crystal; system; functional; remark; result
low-density amorphous structure of InGaZnO4 at 4.75 grams per cubic centimetre; "Ga atom (bonded to 4 O; 3.57 Å from the defect) at interstitial H (charge -1; as H on metal; nearest metals Ga at 1.6 Å, In at 2.6 Å, Zn at 2.7 Å, In at 3.4 Å and Ga at 3.6 Å)"; LAK on r²SCAN geometries; "such values missed their lab check; a learned potential made the glass; usually not the lowest form at this charge; the sign means little, as η is near 1"; quadrupole coupling C_Q of ⁷¹Ga -13.0 MHz
amorphous InGaZnO_x (In/Ga/Zn molar ratio 5/1/6); "Ga atom (with a share of the trapped electrons; neighbours O at 1.82, 1.91, 2.02 and 2.03 Å; nearest metal In at 2.85 Å; 1.67 Å from the defect) at an O vacancy (charge 0; the missing O was bonded to 1 In, 1 Ga and 2 Zn; nearest metals Ga at 1.7 Å, In at 1.8 Å, Zn at 1.9 Å, Zn at 2.8 Å and Zn at 2.9 Å)"; HSE06 on r²SCAN geometries; "such values missed their lab check; a learned potential made the glass"; "quadrupole coupling C_Q of ⁷¹Ga -10.4 MHz; field-gradient asymmetry η 0.56"
amorphous Ga2O3; "Ga atom (neighbours O at 1.87, 1.89, 2.01 and 2.04 Å; H at 1.65 Å; nearest metal Ga at 2.79 Å; 1.65 Å from the defect) at an O vacancy holding one H (charge +1; as H on metal; the missing O was bonded to 3 Ga; nearest metals Ga at 1.8 Å, Ga at 2.0 Å, Ga at 2.9 Å, Ga at 3.0 Å and Ga at 3.4 Å)"; r2SCAN; "such values missed their lab check; a learned potential made the glass"; "quadrupole coupling C_Q of ⁷¹Ga -24.4 MHz; field-gradient asymmetry η 0.29"
amorphous InGaZnO_x (In/Ga/Zn molar ratio 1/3/2); Ga atom (bonded to 4 O at 1.81 to 1.91 Å) (the higher in coupling of 2 such), defect-free, quenched sample 5; r²SCAN with semicore states; "such values missed their lab check; a learned potential made the glass; the sign means little, as η is near 1"; quadrupole coupling C_Q of ⁷¹Ga 14.1 MHz